According to PBE0-D3(BJ), the gas-phase reaction Zr(GeH3)(NMe2)3 → Zr(NMe2)3 + GeH3 has a Zr-Ge distance to the leaving ligand in the reactant of 2.786 Å, a total Wiberg-Mayer bond order to the leaving ligand of 0.75, a relaxed force constant of the bond that breaks of 96 N/m, a Bader charge on the leaving ligand in the reactant of -0.57 e and an electronic dissociation energy to unrelaxed fragments of 304 kJ/mol.